1. wurtzite GaN doped with 33.3% In on the cation sites, (0001) layer biaxially strained by 0%, one Ga<sub>32</sub>In<sub>16</sub>N<sub>48</sub> quasirandom cell, no configurational averaging: r²SCAN (remark: not checked against measurements) static permittivity perpendicular to c (at fixed strain) 10.77, static permittivity along c (at fixed strain) 11.96
2. (Ca, Ti)-codoped w-GaN with Ca on 16.7% and Ti on 16.7% of cation sites, (0001) layer biaxially strained by +2%, one Ga<sub>32</sub>Ca<sub>8</sub>Ti<sub>8</sub>N<sub>48</sub> quasirandom cell, no configurational averaging: PBEsol (remark: not checked against measurements) static permittivity perpendicular to c (at fixed strain) 13.13, static permittivity along c (at fixed strain) 15.41
3. wurtzite GaN with Zn on 16.7% of the cation sites and Zr on 16.7% of the cation sites, (0001) film at 0% biaxial strain, one quasi-random Ga32Zn8Zr8N48 cell: LDA (remark: not checked against measurements) static permittivity perpendicular to c (at fixed strain) 11.63, static permittivity along c (at fixed strain) 15.78
4. wurtzite AlN with In on 16.7% of the cation sites, (0001) film at -2% biaxial strain, one quasi-random Al40In8N48 cell: LDA (remark: not checked against measurements) static permittivity perpendicular to c (at fixed strain) 8.40, static permittivity along c (at fixed strain) 9.73
5. wurtzite AlN with Sr on 8.33% of the cation sites and Ge on 8.33% of the cation sites, stress-free, one quasi-random Al40Sr4Ge4N48 cell: HSE06 static permittivity perpendicular to c (at fixed strain) 8.63, static permittivity along c (at fixed strain) 11.00
6. (Zn, Zr)-codoped w-AlN with Zn on 16.7% and Zr on 16.7% of cation sites, zero external stress, random alloy modelled by one Al<sub>32</sub>Zn<sub>8</sub>Zr<sub>8</sub>N<sub>48</sub> SQS: PBEsol static permittivity perpendicular to c (at fixed strain) 10.69, static permittivity along c (at fixed strain) 14.91
7. wurtzite AlN with Be on 8.33% of the cation sites and Ti on 8.33% of the cation sites, stress-free, one quasi-random Al40Be4Ti4N48 cell: HSE06 static permittivity perpendicular to c (at fixed strain) 8.80, static permittivity along c (at fixed strain) 11.42
8. wurtzite GaN doped with 2.08% B on the cation sites, zero external stress, random alloy modelled by one Ga<sub>47</sub>BN<sub>48</sub> SQS: PBEsol (remark: not checked against measurements) static permittivity perpendicular to c (at fixed strain) 10.16, static permittivity along c (at fixed strain) 11.22
9. wurtzite GaN doped with 33.3% La on the cation sites, zero external stress, random alloy modelled by one Ga<sub>32</sub>La<sub>16</sub>N<sub>48</sub> SQS: r²SCAN (remark: not checked against measurements) static permittivity perpendicular to c (at fixed strain) 17.29, static permittivity along c (at fixed strain) 20.06
10. wurtzite Ga<sub>0.75</sub>Sc<sub>0.25</sub>N doped with 16.7% Lu on the cation sites, zero external stress, random alloy modelled by one Ga<sub>28</sub>Sc<sub>12</sub>Lu<sub>8</sub>N<sub>48</sub> SQS: LDA (remark: not checked against measurements) static permittivity perpendicular to c (at fixed strain) 11.17, static permittivity along c (at fixed strain) 15.13
11. wurtzite Al<sub>0.75</sub>Sc<sub>0.25</sub>N doped with 8.33% Y on the cation sites, (0001) layer biaxially strained by -2%, one Al<sub>32</sub>Sc<sub>12</sub>Y<sub>4</sub>N<sub>48</sub> quasirandom cell, no configurational averaging: LDA (remark: not checked against measurements) static permittivity perpendicular to c (at fixed strain) 9.93, static permittivity along c (at fixed strain) 12.73
12. wurtzite AlN co-doped with Hf on 8.33% of cation sites and C on 8.33% of anion sites, zero external stress, random alloy modelled by one Al<sub>44</sub>Hf<sub>4</sub>C<sub>4</sub>N<sub>44</sub> SQS: HSE06 static permittivity perpendicular to c (at fixed strain) 8.55, static permittivity along c (at fixed strain) 13.07
13. wurtzite AlN doped with 8.33% Gd on the cation sites, zero external stress, random alloy modelled by one Al<sub>44</sub>Gd<sub>4</sub>N<sub>48</sub> SQS: PBEsol static permittivity perpendicular to c (at fixed strain) 9.09, static permittivity along c (at fixed strain) 11.00
14. wurtzite AlN with Mg on 16.7% of the cation sites and Ta on 8.33% of the cation sites, (0001) film at 0% biaxial strain, one quasi-random Al36Mg8Ta4N48 cell: LDA (remark: not checked against measurements) static permittivity perpendicular to c (at fixed strain) 8.86, static permittivity along c (at fixed strain) 10.90
15. Hf-doped wurtzite AlN with Hf on 6.25% of cation sites and charge-compensating vacancies on 2.08% of cation sites, (0001) layer biaxially strained by +1%, one Al<sub>44</sub>Hf<sub>3</sub>N<sub>48</sub> quasirandom cell, no configurational averaging: r²SCAN (remark: not checked against measurements) static permittivity perpendicular to c (at fixed strain) 8.42, static permittivity along c (at fixed strain) 10.27
16. wurtzite GaN with Li on 4.17% of the cation sites and Si on 8.33% of the cation sites, stress-free, one quasi-random Ga42Si4Li2N48 cell: PBEsol (remark: not checked against measurements) static permittivity perpendicular to c (at fixed strain) 10.16, static permittivity along c (at fixed strain) 11.20
17. wurtzite GaN with Be on 12.5% of the cation sites and Si on 12.5% of the cation sites, stress-free, one quasi-random Ga36Be6Si6N48 cell: r²SCAN (remark: not checked against measurements) static permittivity perpendicular to c (at fixed strain) 9.85, static permittivity along c (at fixed strain) 11.22
18. wurtzite AlN doped with 25% Er on the cation sites, zero external stress, random alloy modelled by one Al<sub>36</sub>Er<sub>12</sub>N<sub>48</sub> SQS: HSE06 static permittivity perpendicular to c (at fixed strain) 9.29, static permittivity along c (at fixed strain) 11.94
19. (Li, Sc)-codoped w-ZnO with Li on 4.17% and Sc on 4.17% of cation sites, zero external stress, random alloy modelled by one Zn<sub>44</sub>Li<sub>2</sub>Sc<sub>2</sub>O<sub>48</sub> SQS: LDA (remark: not checked against measurements) static permittivity perpendicular to c (at fixed strain) 9.06, static permittivity along c (at fixed strain) 10.04
20. (Zn, Zr)-codoped w-AlN with Zn on 8.33% and Zr on 8.33% of cation sites, (0001) layer biaxially strained by +3%, one Al<sub>40</sub>Zn<sub>4</sub>Zr<sub>4</sub>N<sub>48</sub> quasirandom cell, no configurational averaging: r2SCAN+rVV10 (remark: not checked against measurements) static permittivity perpendicular to c (at fixed strain) 9.44, static permittivity along c (at fixed strain) 12.76
21. wurtzite GaN doped with 8.33% La on the cation sites, (0001) layer biaxially strained by -3%, one Ga<sub>44</sub>La<sub>4</sub>N<sub>48</sub> quasirandom cell, no configurational averaging: LDA (remark: not checked against measurements) static permittivity perpendicular to c (at fixed strain) 10.86, static permittivity along c (at fixed strain) 12.38
22. wurtzite GaN co-doped with Mg on 2.08% of cation sites and O on 2.08% of anion sites, zero external stress, random alloy modelled by one Ga<sub>47</sub>MgN<sub>47</sub>O SQS: LDA (remark: not checked against measurements) static permittivity perpendicular to c (at fixed strain) 9.69, static permittivity along c (at fixed strain) 10.73
23. wurtzite AlN with Mg on 12.5% of the cation sites and Sn on 12.5% of the cation sites, stress-free, one quasi-random Al36Mg6Sn6N48 cell: r²SCAN static permittivity perpendicular to c (at fixed strain) 8.50, static permittivity along c (at fixed strain) 10.18
24. wurtzite ZnO doped with 16.7% Sr on the cation sites, zero external stress, random alloy modelled by one Zn<sub>40</sub>Sr<sub>8</sub>O<sub>48</sub> SQS: HSE06 (remark: not checked against measurements) static permittivity perpendicular to c (at fixed strain) 8.59, static permittivity along c (at fixed strain) 9.93